Simulation summary

1. orthorhombic MgTe3Zn2(010) slab (Cmc2_1), d_slab = 11.4 Å: DFT (PBEsol) surface energy 0.34 J/m2
2. cubic AlIrLiNb(110) slab (F-43m), d_slab = 4.3 Å: vdW-DF3-opt2 (remark: doubtful: it includes the strain energy of another functional's geometry) surface energy 2.27 J/m2
3. hexagonal BiIn(11-20) slab (P-6m2), d_slab = 15.4 Å: DFT (PBEsol) surface energy 0.38 J/m2
4. Ta4TiC5 (Immm), (010) surface, 8.8 Å film: MACE-MPA-0 (machine-learned potential) surface energy 2.03 J/m2
5. tetragonal La2PdRh2(101) slab (P4/mbm), d_slab = 6.9 Å: HSE06 hybrid DFT (remark: doubtful: it includes the strain energy of another functional's geometry) surface energy 0.97 J/m2
6. orthorhombic Al2B2Fe2Pd(100) slab (Cmmm), d_slab = 7.2 Å: PET-OMat-S (machine-learned potential) surface energy 2.38 J/m2
7. tetragonal Ge2HfTa2(101) slab (P4/mbm), d_slab = 12.5 Å: vdW-DF3-opt1 (remark: doubtful: it includes the strain energy of another functional's geometry) surface energy 2.49 J/m2
8. Nb2Si (I4/mcm), (100) surface, 6.1 Å film: DFT (PBEsol) surface energy 3.22 J/m2